Simulation summary

Formula, Symmetry, System, Theory, Remark, Site-projected net spin of p character (PAW sphere) [electrons]
hafnium silicate, "I4_1/amd, no. 141", "Si_Hf–N_O center, charge 0, spin 1/2, about Cs symmetry, nucleus: N with 2 Si at 1.78 to 1.93 Å and 1 Hf at 2.41 Å, part of the defect and with the most spin", hybrid DFT (HSE06), -, 0.567
wurtzite aluminum nitride, -, "Be_Al–B_Al center, charge 0, spin 1/2, about C1 symmetry, nucleus: N with 1 B at 1.60 Å and 2 Al at 1.95 to 1.96 Å, with the most spin", hybrid DFT (HSE06), -, 0.510
sapphire (alumina), -, "Zn_Al–Ga_Al center, charge +1, spin 1, about C1 symmetry, nucleus: O with 3 Al at 1.88 to 1.98 Å and 1 Zn at 2.04 Å, 2.63 Å from the atom with the most spin", hybrid DFT (HSE06), "HSE06, which gave the structure, may spread the hole too far", 0.193
monoclinic hafnium oxide, -, "Sn_Hf–Sn_Hf center, charge -1, spin 1/2, about C1 symmetry, nucleus: O with 2 Hf at 2.01 to 2.10 Å and 1 Sn at 2.06 Å, 2.06 Å from the atom with the most spin", hybrid DFT (HSE06), this charge is never the stable one, 0.045